{"compound": "rhombohedral PtRu intermetallic", "space_group": "R-3m", "system": "in the PtCu lattice", "method": "DFT (PBEsol)", "ρ_0λ within the basal plane [10⁻¹⁶ Ω m²]": 4.014, "c-axis resistivity–mean free path product [10⁻¹⁶ Ω m²]": 3.759}
{"compound": "tetragonal Li2MgGeTe4", "space_group": "I-4", "system": "biaxially strained by +1% in the (001) plane", "method": "DFT-LDA", "cell volume per atom [Å³/atom]": 30}